DFT results

tetragonal ScPd₁₄Zn intermetallic in P4/mmm, point defect Au(Pd) (site 2 of 5), 3.57% Au substitution by r2SCAN+SOC → N(E) within ~0.4 eV of EF 0.981 states/eV per atom
La4In2O in I4/mmm, (100) surface, 9.8 Å film by HSE06 → electron work function 2.57 eV